| Crystal | Space group | Case | Theory | Remark | Volume [Å³/atom] |
|---|---|---|---|---|---|
| PbCd4Te2Se3 | Cm | - | r2SCAN | - | 32.7 |
| Sc₅Co₄Ni | P4/mmm, No. 123 | +1.6% uniaxial strain along [100] | HSE06 | doubtful: the cells may be in different spin or electronic states, so their differences needn't come from the stated change | 16.6 |